| formula | case | theory | remark | result |
|---|---|---|---|---|
| rearranged form of bare monoclinic HfO2(001), after replacing 11.4 O per nm² by S | surface unit cell of 1.05 nm² | r2SCAN+rVV10 | a rebuilt layer, which a real surface needn't reach; from a provisional projection | initial-state average ICOHP of the back bonds to O left unbroken, for surface Hf that gains 1 added S neighbours -4.46 eV; mean ICOHP of remaining hafnium–oxygen back bonds after the modification at surface Hf attached to 1 added S -4.57 eV |
| a rearranged form of amorphous Al2O3 with OH, after adsorbing 3.6 HCl per nm² | 1.11 nm² cell | r2SCAN+rVV10 | a rebuilt layer, which a real surface needn't reach; from a provisional projection; one patch of a glass that a learned potential made | initial-state average ICOHP of the back bonds to O left unbroken, for surface Al that gains 1 added Cl neighbours -5.38 eV; mean ICOHP of remaining aluminum–oxygen back bonds after the modification at surface Al attached to 1 added Cl -5.34 eV |
| rearranged hydroxylated (OH-terminated) hexagonal La2O3(0001) surface at an adsorbed HF coverage of 0.8 nm⁻² | surface unit cell of 1.20 nm² | r2SCAN+rVV10 | a rebuilt layer, which a real surface needn't reach; from a provisional projection | initial-state average ICOHP of the back bonds to O left unbroken, for surface La that gains 1 added F neighbours -3.38 eV; mean ICOHP of remaining lanthanum–oxygen back bonds after the modification at surface La attached to 1 added F -3.19 eV |
| rearranged model of OH-containing a-InGaZnO4 with HCl adsorbed at an areal density of 1.7 nm⁻² | surface unit cell of 1.16 nm² | r2SCAN+rVV10 | a rebuilt layer, which a real surface needn't reach; from a provisional projection; one patch of a glass that a learned potential made | initial-state average ICOHP of the back bonds to O left unbroken, for surface In that gains 1 added Cl neighbours -3.20 eV; mean ICOHP of remaining indium–oxygen back bonds after the modification at surface In attached to 1 added Cl -3.15 eV |
| a rearranged form of amorphous Ta2O5 with OH, after adsorbing 4.7 HF per nm² | 1.27 nm² cell | r2SCAN+rVV10 | a rebuilt layer, which a real surface needn't reach; from a provisional projection; one patch of a glass that a learned potential made | initial-state average ICOHP of the back bonds to O left unbroken, for surface Ta that gains 1 added F neighbours -6.61 eV; mean ICOHP of remaining tantalum–oxygen back bonds after the modification at surface Ta attached to 1 added F -6.42 eV |
| initially bare bixbyite In2O3(111), after adsorbing 10.1 HF per nm² | 1.78 nm² cell | r2SCAN+rVV10 | a rebuilt layer, which a real surface needn't reach; from a provisional projection | initial-state average ICOHP of the back bonds to O left unbroken, for surface In that gains 2 added F neighbours -3.57 eV; mean ICOHP of remaining indium–oxygen back bonds after the modification at surface In attached to 2 added F -3.26 eV |
| α-quartz SiO2(0001) with 9.7 geminal silanols per nm², after replacing 0.7 OH per nm² by Cl | surface unit cell of 1.44 nm² | r2SCAN+rVV10 | from a provisional projection | initial-state average ICOHP of the back bonds to O left unbroken, for surface Si that gains 1 added Cl neighbours -8.92 eV; mean ICOHP of remaining silicon–oxygen back bonds after the modification at surface Si attached to 1 added Cl -8.89 eV |
| initially bare wurtzite ZnO(10-10), after replacing 0.7 O per nm² by 2 Br each | 1.34 nm² cell | r2SCAN+rVV10 | from a provisional projection | initial-state average ICOHP of the back bonds to O left unbroken, for surface Zn that gains 1 added Br neighbours -2.19 eV; mean ICOHP of remaining zinc–oxygen back bonds after the modification at surface Zn attached to 1 added Br -2.04 eV |
| initially bare anatase TiO2(101), after replacing 3.4 O per nm² by 2 Br each | 1.16 nm² cell | r2SCAN+rVV10 | from a provisional projection | initial-state average ICOHP of the back bonds to O left unbroken, for surface Ti that gains 1 added Br neighbours -4.18 eV; mean ICOHP of remaining titanium–oxygen back bonds after the modification at surface Ti attached to 1 added Br -4.42 eV |
| HCl-dosed m-ZrO2(-111), initially clean, at an uptake of 10.5 HCl nm⁻² | surface unit cell of 1.33 nm² | r2SCAN+rVV10 | a rebuilt layer, which a real surface needn't reach; from a provisional projection | initial-state average ICOHP of the back bonds to O left unbroken, for surface Zr that gains 1 added Cl neighbours -4.08 eV; mean ICOHP of remaining zirconium–oxygen back bonds after the modification at surface Zr attached to 1 added Cl -4.10 eV |
| reconstructed clean β-Ga2O3(010) surface after adsorption of 7.3 HF molecules per nm² | surface unit cell of 1.37 nm² | r2SCAN+rVV10 | a rebuilt layer, which a real surface needn't reach; from a provisional projection | initial-state average ICOHP of the back bonds to O left unbroken, for surface Ga that gains 1 added F neighbours -4.85 eV; mean ICOHP of remaining gallium–oxygen back bonds after the modification at surface Ga attached to 1 added F -5.41 eV |
| initially bare (100)-oriented MgO after a surface uptake of 17.0 × 10¹⁴ HF/cm² | surface unit cell of 1.41 nm² | r2SCAN+rVV10 | a rebuilt layer, which a real surface needn't reach; from a provisional projection | initial-state average ICOHP of the back bonds to O left unbroken, for surface Mg that gains 1 added F neighbours -1.41 eV; mean ICOHP of remaining magnesium–oxygen back bonds after the modification at surface Mg attached to 1 added F -1.39 eV |